{"compound": "reaction cyclo[CH2CH2CH2CHCH]* → cyclo[CH2CH2CHCHCH]* + H* on Si-terminated hexagonal MoSi2(10-11)", "method": "harmonic transition-state theory on r²SCAN+rVV10//rev-vdW-DF2", "remark": "the same calculation in rev-vdW-DF2 missed its lab check on barriers; a much lower path may exist", "log10 of the forward rate constant in s⁻¹ (200 °C)": -2.6, "log10 of the forward rate constant in s⁻¹ (300 °C)": 0.2, "log10 of the forward rate constant in s⁻¹ (400 °C)": 2.2, "log10 of the backward rate constant in s⁻¹ (300 °C, per site at unit coverages)": 3.6, "log10 of the reaction probability per collision from the gas (300 °C)": -3.7}